| crystal | space group | case | theory | result |
|---|---|---|---|---|
| HgZnS2 | P3m1 | +1.6% biaxial strain in the (0001) plane | PET-OMAD-S+D3(BJ) (machine-learned potential) | mean atomic volume 21.8 Å^3/atom |
| La5Si5I3 | C2/m | -2% biaxial strain in the (001) plane | PBEsol | maximum first-shell bond length around silicon 2.447 Å; ε$_{zz}$ (z normal to the (001) plane) 1.898 % |
| BaPbSn$_{2}$O$_{6}$ | P4/mmm | - | HSE06@PBE | calculated E$_{g}$ 2.85 eV |
| zinc blende SiGe | - | - | LDA | G$_{H}$ 62.59 GPa; Hill-averaged Young's modulus 151.1 GPa; energy per atom referenced to the Pmm2 structure 7.77 meV per atom; Poisson's ratio (Voigt–Reuss–Hill average) 0.207; empirical Vickers hardness estimate 9.451 GPa |